Task: estimate the HSE06+rVV10 on r2SCAN+rVV10 geometries result for one Ca atom on a free-standing 1H-WS2 monolayer with a top-bottom S vacancy pair at the closest possible separation (remark: not checked against measurements).
Answer: through-plane migration barrier across the sheet from the landing site 7.14 eV

Q: What does r2SCAN+rVV10 give for one Bi atom on a perfect, vacancy-free 1T-ZrS2 ML sheet (freestanding) (remark: not checked against measurements; may not be converged)?
A: The through-plane migration barrier across the sheet from the landing site is 3.55 eV.

Task: estimate the rev-vdW-DF2 on r2SCAN+rVV10 geometries result for one Al atom on free-standing monolayer 1H-MoS2 with one S vacancy in the upper face, at 2% biaxial tension (remark: not checked against measurements; assumes that the spin changes freely).
Answer: ΔE‡ for downward passage through the sheet, relative to the landing site on the upper face 3.19 eV and bottom-to-top penetration barrier (Eb) from the as-landed adsorbed state 2.78 eV

Task: estimate the RPBE on r2SCAN+rVV10 geometries result for one K atom on free-standing pristine monolayer h-BN (remark: not checked against measurements).
Answer: through-plane migration barrier across the sheet from the landing site 10.42 eV

Task: estimate the r2SCAN+rVV10 result for single Zr atom on freestanding pristine monolayer 1H-MoS2 (remark: not checked against measurements; a trap on the path costs more to leave).
Answer: through-plane migration barrier across the sheet from the landing site 2.63 eV

Q: What does rev-vdW-DF2 on r2SCAN+rVV10 geometries give for free-standing h-BN monolayer with one B vacancy and one Cu adatom, at 4% biaxial tensile strain (remark: not checked against measurements; leaving the opening costs more)?
A: The through-plane migration barrier across the sheet from the landing site is 0.32 eV.

Task: estimate the r2SCAN+rVV10 result for one Ru atom on free-standing monolayer 1H-MoS2 with three empty S columns about one ring (remark: not checked against measurements; assumes that the spin changes freely; leaving the opening costs more).
Answer: through-plane migration barrier across the sheet from the landing site 1.14 eV

Q: What does RPBE on r2SCAN+rVV10 geometries give for one Ta atom on free-standing monolayer 1T-HfS2 with two S vacancies, one in each face and as close as they can be (remark: not checked against measurements)?
A: The through-plane migration barrier across the sheet from the landing site is 1.88 eV.

Q: What does RPBE on r2SCAN+rVV10 geometries give for one Li atom on a perfect, vacancy-free 1T-PtS2 ML sheet (freestanding) (remark: not checked against measurements)?
A: The through-plane migration barrier across the sheet from the landing site is 2.49 eV.

Task: estimate the RPBE on r2SCAN+rVV10 geometries result for one Bi atom on free-standing pristine monolayer 1H-WS2 (remark: not checked against measurements; assumes that the spin changes freely).
Answer: through-plane migration barrier across the sheet from the landing site 9.40 eV

Task: estimate the RPBE on r2SCAN+rVV10 geometries result for one Ru atom on free-standing monolayer 1T-TiS2 with two S vacancies, one in each face and as close as they can be (remark: not checked against measurements; the empty opening is metastable).
Answer: through-plane migration barrier across the sheet from the landing site 0.94 eV

Task: estimate the RPBE on r2SCAN+rVV10 geometries result for an isolated Re atom on suspended single-layer h-BN with a V_B defect whose 3 nearest-neighbour atoms are replaced by O (remark: not checked against measurements; the top is a crossing of two electronic states; a trap on the path costs more to leave; assumes that the spin changes freely).
Answer: through-plane migration barrier across the sheet from the landing site 1.89 eV

Task: estimate the HSE06+rVV10 on r2SCAN+rVV10 geometries result for single In atom on freestanding pristine monolayer 1H-MoS2 (remark: not checked against measurements).
Answer: through-plane migration barrier across the sheet from the landing site 6.37 eV

Q: What does RPBE on rev-vdW-DF2 geometries give for one Li atom on free-standing monolayer 1H-TaS2 with one S vacancy in the upper face (remark: not checked against measurements)?
A: The ΔE‡ for downward passage through the sheet, relative to the landing site on the upper face is 3.77 eV and the bottom-to-top penetration barrier (Eb) from the as-landed adsorbed state is 3.53 eV.

Q: What does r2SCAN+rVV10 give for one Mn atom on free-standing pristine monolayer 1H-MoSe2 (remark: not checked against measurements; assumes that the spin changes freely)?
A: The through-plane migration barrier across the sheet from the landing site is 0.94 eV.

Q: What does rev-vdW-DF2 on r2SCAN+rVV10 geometries give for one Rh atom on free-standing monolayer h-BN with a divacancy (remark: not checked against measurements; leaving the opening costs more)?
A: The through-plane migration barrier across the sheet from the landing site is 0.77 eV.

Q: What does r2SCAN+rVV10 give for a single Pb adatom on suspended graphene containing a triple vacancy (remark: not checked against measurements; leaving the opening costs more)?
A: The through-plane migration barrier across the sheet from the landing site is 1.50 eV.

Q: What does HSE06+rVV10 on r2SCAN+rVV10 geometries give for one Ta atom on free-standing monolayer 1H-WSe2 with a vacancy of one W and all its six Se neighbours (remark: not checked against measurements; may not be converged; the empty opening is metastable; leaving the opening costs more)?
A: The through-plane migration barrier across the sheet from the landing site is 0.46 eV.

Q: What does RPBE on r2SCAN+rVV10 geometries give for single Ni atom on freestanding graphene containing a C monovacancy at 2% biaxial tension (remark: not checked against measurements; leaving the opening costs more)?
A: The through-plane migration barrier across the sheet from the landing site is 1.64 eV.

Task: estimate the RPBE on r2SCAN+rVV10 geometries result for lone antimony atom on a free-standing one-layer 1H-WSe2 membrane with a top-side Se vacancy dimer (remark: not checked against measurements).
Answer: ΔE‡ for downward passage through the sheet, relative to the landing site on the upper face 5.58 eV and bottom-to-top penetration barrier (Eb) from the as-landed adsorbed state 3.08 eV

Task: estimate the RPBE on r2SCAN+rVV10 geometries result for a lone V atom on free-standing defective graphene with a two-atom vacancy (remark: not checked against measurements; leaving the opening costs more).
Answer: through-plane migration barrier across the sheet from the landing site 1.04 eV

Task: estimate the HSE06+rVV10 on r2SCAN+rVV10 geometries result for one Pb atom on free-standing monolayer 1H-MoS2 with one Mo vacancy (remark: not checked against measurements; assumes that the spin changes freely; leaving the opening costs more).
Answer: through-plane migration barrier across the sheet from the landing site 1.04 eV

Q: What does r2SCAN+rVV10 give for one Au atom on a free-standing 1H-WS2 monolayer with an S tetravacancy, two adjacent sites vacant in both the top and bottom faces (remark: not checked against measurements)?
A: The through-plane migration barrier across the sheet from the landing site is 2.91 eV.

Q: What does rev-vdW-DF2 on r2SCAN+rVV10 geometries give for In single atom on pristine 2D hexagonal bilayer SiO2, free-standing (remark: not checked against measurements)?
A: The through-plane migration barrier across the sheet from the landing site is 1.52 eV.

Task: estimate the RPBE on r2SCAN+rVV10 geometries result for single Zr atom on free-standing graphene with a six-atom vacancy (one ring removed) whose 6 edge atoms are each terminated by one H (remark: not checked against measurements).
Answer: through-plane migration barrier across the sheet from the landing site 0.90 eV

Q: What does r2SCAN+rVV10 give for an isolated Co atom on suspended defect-free single-layer 2H-WSe2, strained 4% biaxially in tension (remark: not checked against measurements; a trap on the path costs more to leave)?
A: The through-plane migration barrier across the sheet from the landing site is 0.36 eV.

Q: What does HSE06+rVV10 on r2SCAN+rVV10 geometries give for one Al atom on a perfect, vacancy-free 1T-ZrS2 ML sheet (freestanding) (remark: not checked against measurements; may not be converged)?
A: The through-plane migration barrier across the sheet from the landing site is 2.69 eV.

Task: estimate the r2SCAN+rVV10 result for Zn/1T-ZrS2 monolayer with one upper-face S monovacancy (one Zn atom, no substrate) (remark: not checked against measurements; assumes that the spin changes freely).
Answer: ΔE‡ for downward passage through the sheet, relative to the landing site on the upper face 1.64 eV and bottom-to-top penetration barrier (Eb) from the as-landed adsorbed state 0.53 eV

Q: What does rev-vdW-DF2 on r2SCAN+rVV10 geometries give for one Ni adatom on free-standing monolayer h-BN with a Stone-Wales defect (remark: not checked against measurements; the atom heals the defect)?
A: The ΔE‡ for downward passage through the sheet, relative to the landing site on the upper face is 1.02 eV and the bottom-to-top penetration barrier (Eb) from the as-landed adsorbed state is 1.40 eV.

Q: What does HSE06+rVV10 on r2SCAN+rVV10 geometries give for one W atom on free-standing monolayer h-BN with a single B vacancy, at 6% biaxial tension (remark: not checked against measurements; assumes that the spin changes freely; leaving the opening costs more)?
A: The through-plane migration barrier across the sheet from the landing site is 0.27 eV.

Task: estimate the r2SCAN+rVV10 result for Mn/InSe monolayer with one upper-face Se monovacancy (one Mn atom, no substrate) (remark: not checked against measurements; a trap on the path costs more to leave; from below, a trap on the path costs more to leave; leaving the opening costs more).
Answer: ΔE‡ for downward passage through the sheet, relative to the landing site on the upper face 0.94 eV and bottom-to-top penetration barrier (Eb) from the as-landed adsorbed state 0.43 eV

Task: estimate the r2SCAN+rVV10 result for Cr adatom on substrate-free graphene with a nanopore of four missing atoms (one C and its three nearest neighbours) (remark: not checked against measurements; the atom falls into the opening, which then holds it; leaving the opening costs more).
Answer: through-plane migration barrier across the sheet from the landing site 0.00 eV